| formula | space group | system | functional | remark | ²⁹Si a_iso [MHz] | ²⁹Si anisotropic hyperfine parameter b (with A∥ = a + 2b) [MHz] |
|---|---|---|---|---|---|---|
| 4H-SiC | - | Si–C complex (Si_C–Cᵢ), 4H polytype, charge +1, spin 1/2, on the quasi-cubic site of C, about Cs symmetry, nucleus: Si with 3 C at 1.85 to 1.87 Å and 1 Si at 2.18 Å, 2.93 Å from the atom with the most spin, mean of 2 alike | r²SCAN on HSE06 geometries | this charge is never the stable one; the isotropic part lacks core polarization | -59.5 | -6.20 |
| diamond cubic Si | Fd3̄m, no. 227 | substitutional Ag atom (Ag_Si), charge +1, spin 1, about Cs symmetry, nucleus: Si with 4 Si at 2.34 to 2.38 Å, 6.09 Å from the atom with the most spin | DFT-HSE06 | the ground state is unsure; the isotropic part lacks core polarization | -3.26 | -1.27 |